DFT results

1. gaseous Ti(MeCp)H3⁻, doublet, anion of: trihydrido(methylcyclopentadienyl)titanium: ωB97X-D3(BJ) Hirshfeld charge q(Ti) 0.07 e, Hirshfeld charge q(MeCp) -0.35 e, lowest Hirshfeld charge q(H) of any H atom bonded only to the central Ti -0.26 e, Hirshfeld charge of the most positive terminal H attached to the central Ti -0.23 e, Hirshfeld spin population on the Ti atom 0.90, Hirshfeld-partitioned spin population of the methylcyclopentadienide ligand 0.08